Calculated properties

1. amorphous La0.54Y0.36Sr0.1O0.74N0.473: r2SCAN+rVV10 (remark: a learned potential made the glass) density 5.591 g/cm³, elastic modulus 76.3 GPa, ⟨CN_cation⟩ 5.44, mean bond length 2.426 Å, formation energy per atom -2.69 eV/atom
2. amorphous 75HfO2·15Y2O3·5.6Al2O3·4.4Ta2O5: DFT-r2SCAN (remark: a learned potential made the glass) dielectric constant κ (static) 19.8
3. amorphous (In2O3)0.538(ZnO)0.308(SnO2)0.154: DFT-r2SCAN (remark: a learned potential made the glass) dielectric constant κ (static) 13.9
4. amorphous 45.8Ta2O5·47.3HfO2·6.9Sc2O3: r2SCAN with HSE06's shift (remark: a learned potential made the glass) calculated optical gap E_opt from Tauc extrapolation 4.80 eV, refractive index at 633 nm 2.072
5. amorphous Ge50Si11S39: DFT-r2SCAN (remark: a learned potential made the glass) dielectric constant κ (static) 12.8
6. amorphous (In2O3)0.75(Ga2O3)0.25: DFT-r2SCAN (remark: a learned potential made the glass) dielectric constant κ (static) 16.2
7. amorphous Hf0.63Zr0.25La0.12O0.95N0.66: DFT-r2SCAN (remark: a learned potential made the glass) dielectric constant κ (static) 26.0
8. amorphous 45La2O3·45HfO2·10.1Y2O3: r2SCAN with HSE06's shift (remark: a learned potential made the glass) calculated optical gap E_opt from Tauc extrapolation 5.29 eV, refractive index at 633 nm 2.052
9. amorphous 60HfO2·40WO3: DFT-r2SCAN (remark: a learned potential made the glass) dielectric constant κ (static) 15.1
10. amorphous Y0.63Sc0.21Zr0.09Hf0.07O1.053N0.351: r2SCAN with HSE06's shift (remark: a learned potential made the glass) calculated optical gap E_opt from Tauc extrapolation 3.52 eV, refractive index at 633 nm 2.215
11. amorphous Zn78Si22 oxide: DFT-r2SCAN (remark: a learned potential made the glass) dielectric constant κ (static) 10.5
12. amorphous Al73La27 oxynitride with 17% N: r2SCAN+rVV10 (remark: a learned potential made the glass) density 4.248 g/cm³, elastic modulus 119 GPa, ⟨CN_cation⟩ 4.90, mean bond length 2.076 Å, formation energy per atom -3.02 eV/atom
13. amorphous Si63N18H19 (at.%, mass density 2.310 g cm⁻³): r2SCAN+rVV10 (remark: a learned potential made the glass) elastic modulus 112 GPa, mean coordination number ⟨r⟩ 3.77, mean bond length 2.124 Å, formation energy per atom -0.160 eV/atom, pressure 1.3 GPa
14. amorphous 68SnO2·14ZnO·12HfO2·6GeO2: r2SCAN with HSE06's shift (remark: a learned potential made the glass) refractive index at 633 nm 2.055
15. amorphous Ti54Si46 oxide: r2SCAN+rVV10 (remark: a learned potential made the glass) density 2.946 g/cm³, elastic modulus 72.9 GPa, ⟨CN_cation⟩ 4.63, mean bond length 1.779 Å, formation energy per atom -3.11 eV/atom
16. amorphous 54HfO2·24SiO2·11SrO·11ZrO2: r2SCAN+rVV10 (remark: a learned potential made the glass) density 6.688 g/cm³, elastic modulus 112 GPa, ⟨CN_cation⟩ 5.82, mean bond length 2.102 Å, formation energy per atom -3.50 eV/atom